First-principles data

## CGaGeTa (P3m1), +2% (0001) biaxial strain
PBE results
remark: doubtful
shortest Ga–X distance (X in the first shell): 2.029 Å

## Al₂Ga₂N₃P (Cm)
PBE results
shortest Ga–X distance (X in the first shell): 2.011 Å
longest Ga–neighbour distance in the first coordination sphere: 2.228 Å

## GaVS4 (Cmmm), at 2.5 GPa
PBEsol results
remark: doubtful
shortest Ga–X distance (X in the first shell): 2.332 Å

## AlGaIn₂O₆ (Cm)
PBEsol results
shortest Ga–X distance (X in the first shell): 1.830 Å
longest Ga–neighbour distance in the first coordination sphere: 1.921 Å

## Ga₆NbV (C2/m)
LDA results
shortest Ga–X distance (X in the first shell): 2.567 Å
longest Ga–neighbour distance in the first coordination sphere: 2.879 Å

## Al₃Ga₅N₈ (Cm)
PBEsol results
shortest Ga–X distance (X in the first shell): 1.931 Å
longest Ga–neighbour distance in the first coordination sphere: 1.964 Å

## AsGaInN (Pm)
PBEsol results
shortest Ga–X distance (X in the first shell): 1.980 Å
longest Ga–neighbour distance in the first coordination sphere: 2.133 Å

## AsGa₂N (Cm)
r2SCAN results
shortest Ga–X distance (X in the first shell): 1.939 Å
longest Ga–neighbour distance in the first coordination sphere: 2.387 Å

## Ga₅In₃Sb₈ (Pm)
PBE results
shortest Ga–X distance (X in the first shell): 2.669 Å
longest Ga–neighbour distance in the first coordination sphere: 2.760 Å

## As₃Ga₂In (Cm)
PBE results
shortest Ga–X distance (X in the first shell): 2.467 Å
longest Ga–neighbour distance in the first coordination sphere: 2.563 Å

## AlAs₄Ga₃ (Cm)
LDA results
shortest Ga–X distance (X in the first shell): 2.436 Å
longest Ga–neighbour distance in the first coordination sphere: 2.448 Å